First-principles data

Within r2SCAN+U, CuZnRhO4 (copper zinc rhodium oxide) (Imma) is found to have a d_NN(Cu–O) of 1.96 Å, a d_NN(Zn–O) of 1.97 Å and a d_NN(Rh–O) of 1.99 Å. Y3InN (Pm-3m) was studied in DFT (r2SCAN), where its d_NN(Y–N) equals 2.40 Å and its d_NN(Y–In) equals 3.40 Å. Within r2SCAN+rVV10, C16H13FO2S (P-1) is found to have a d_NN(C–H) of 1.08 Å, a d_NN(C–F) of 1.36 Å, a shortest C–C distance of 1.37 Å, a d_NN(C–O) of 1.37 Å and a d_NN(O–S) of 1.50 Å. Within DFT (r2SCAN), La2AlGe3 (Imm2) is found to have a d_NN(Al–Ge) of 2.44 Å, a shortest Ge–Ge distance of 2.46 Å and a d_NN(La–Ge) of 3.20 Å. NaCuGaF6 (C2/c) was studied in r2SCAN+U, where its d_NN(Ga–F) equals 1.88 Å, its d_NN(Cu–F) equals 1.91 Å and its d_NN(Na–F) equals 2.29 Å. Within r2SCAN+U+rVV10, NH4Fe(SO4)2·2H2O (P1) is found to have a d_NN(H–O) of 0.97 Å, a d_NN(N–H) of 1.02 Å, a d_NN(S–O) of 1.44 Å and a d_NN(Fe–O) of 1.98 Å. Na2AgScI6 (sodium silver scandium iodide) (R3) was studied in r2SCAN+rVV10, where its d_NN(Ag–I) equals 2.76 Å, its d_NN(Sc–I) equals 2.83 Å and its d_NN(Na–I) equals 3.08 Å. the Cu-Ag compound Cu3Ag (P4/nmm) was studied in DFT (r2SCAN), where its shortest Cu–Cu distance equals 2.48 Å and its shortest Ag–Ag distance equals 2.72 Å. YIn(AsO4)2 (I-4m2) was studied in DFT (r2SCAN), where its d_NN(As–O) equals 1.69 Å, its d_NN(In–O) equals 2.25 Å and its d_NN(Y–O) equals 2.27 Å. Within r2SCAN+rVV10, C14H10N4O6Zn (P-1) is found to have a d_NN(O–H) of 0.98 Å, a d_NN(C–H) of 1.08 Å, a d_NN(C–N) of 1.16 Å, a d_NN(C–O) of 1.24 Å, a shortest C–C distance of 1.38 Å and a d_NN(Zn–O) of 2.10 Å. Within DFT (r2SCAN), Cd(NO3)(OH) (P21/c) is found to have a d_NN(H–O) of 0.97 Å, a d_NN(N–O) of 1.24 Å and a d_NN(Cd–O) of 2.18 Å. Within r2SCAN+U, Bi12CrO20 (I23) is found to have a d_NN(Cr–O) of 1.78 Å and a d_NN(Bi–O) of 2.08 Å. Rb (Fm-3m) was studied in DFT (r2SCAN), where its shortest Rb–Rb distance equals 5.13 Å. the Ba-Zn-Ga compound Ba4Zn2Ga3 (C2/m) was studied in DFT (r2SCAN), where its d_NN(Zn–Ga) equals 2.62 Å, its shortest Ga–Ga distance equals 2.64 Å and its d_NN(Ba–Zn) equals 3.42 Å. Within DFT (r2SCAN), Gd2Ti2O7 (gadolinium titanium oxide) (Cmc2_1) is found to have a d_NN(Ti–O) of 1.74 Å and a d_NN(Gd–O) of 2.29 Å. the Cs-Rb-Au compound Cs5RbAu6 (Immm) was studied in DFT (r2SCAN), where its d_NN(Rb–Au) equals 3.60 Å and its d_NN(Cs–Au) equals 3.65 Å. Within DFT (r2SCAN), the Y-Zr-Cu compound Y2ZrCu6 (P6/mmm) is found to have a shortest Cu–Cu distance of 2.40 Å, a d_NN(Zr–Cu) of 2.93 Å and a d_NN(Y–Cu) of 2.96 Å. Within DFT (r2SCAN), the Pt-Cu-Zn compound PtCu2Zn3 (P-3m1) is found to have a d_NN(Cu–Zn) of 2.51 Å and a d_NN(Pt–Zn) of 2.58 Å. the Sc-Zn-In compound ScZnIn2 (Cmcm) was studied in DFT (r2SCAN), where its shortest In–In distance equals 3.00 Å, its d_NN(Sc–In) equals 3.00 Å and its d_NN(Zn–In) equals 3.02 Å. the La-Mg-Zn compound LaMgZn5 (Pnma) was studied in DFT (r2SCAN), where its shortest Zn–Zn distance equals 2.51 Å, its d_NN(Mg–Zn) equals 2.87 Å and its d_NN(La–Zn) equals 3.07 Å. Within DFT (r2SCAN), EuCo2P2 (I4/mmm) is found to have a d_NN(Co–P) of 2.19 Å and a d_NN(Eu–P) of 3.11 Å. ScRuSb2 (scandium ruthenium antimonide) (P4/nmm) was studied in DFT (r2SCAN), where its d_NN(Ru–Sb) equals 2.61 Å, its d_NN(Sc–Ru) equals 3.04 Å and its shortest Sb–Sb distance equals 3.06 Å. Within DFT (r2SCAN), the Zr-Mo-Pd compound Zr4MoPd3 (P4/mmm) is found to have a d_NN(Zr–Mo) of 2.84 Å and a d_NN(Zr–Pd) of 2.89 Å. Zr2Cr4Zn3N3 (zirconium chromium zinc nitride) (C2/c) was studied in DFT (r2SCAN), where its d_NN(Cr–N) equals 2.03 Å, its d_NN(Zr–N) equals 2.23 Å and its shortest Zn–Zn distance equals 2.57 Å.